Calculated properties

LiNbCl6 (lithium hexachloroniobate) (space group #148) (-0.8% [0001] uniaxial strain) was studied in vdW-DF, where its mean atomic volume equals 25 Å^3/atom.
Within SevenNet-l3i5 (machine-learned potential), ordered Sn0.5Si0.5O2 (space group #31) is found to have a mean atomic volume of 10 Å^3/atom.
Cd2SSe (space group P4/mmm) was studied in GGA-PBEsol, where its mean atomic volume equals 21 Å^3/atom.
ScBiAl2O6 (space group R3) (+2% biaxial strain in the (0001) plane) was studied in r²SCAN, where its mean atomic volume equals 11 Å^3/atom.